First-principles data

Compound & Space group & Case & Method & Work function [eV] \\
\hline
Co3In2Sn2 & Immm & (011) surface & r²SCAN & 4.46 \\
δ-Ni2Al3 & P-3m1 & (01-11) surface, no spin & r²SCAN & 4.42 \\
Ti₃Sn(111) surface & Pm-3m, #221 & - & r²SCAN & 4.23 \\
RbN₂(11-1) surface & Immm, #71 & - & r²SCAN & 1.19 \\